Calculated properties

Compound; Space group; Functional; Eg,dir − Eg (HSE06+SOC) [eV]; Spin–orbit lowering of the HSE06 gap Eg [eV]
cubic CdO2; -; HSE06 with spin-orbit coupling; 0.04; 0.01
GaAlSb2; P-4m2, #115; HSE06 with spin-orbit coupling; 0.17; 0.23